Simulation summary

a-InGaZnO₄, In atom (bonded to 5 O; 3.71 Å from the defect) at interstitial H (charge -1; as H on metal; nearest metals Zn at 1.6 Å, Zn at 1.7 Å, Ga at 2.5 Å, Ga at 2.8 Å and In at 3.5 Å)
functional: r2SCAN meta-GGA
remark: not checked against measurements; a learned potential made the glass; usually not the lowest form at this charge; includes a lasting rearrangement of the glass; without the cell's charged background, about 0.2 eV higher per unit of positive charge; with the core hole its sign may differ
initial-state contribution to the In 1s binding energy shift from the average over In atoms in the defect-free film: -0.17 eV
initial-state indium 1s core-electron binding energy minus that of the same atom without the defect: -0.09 eV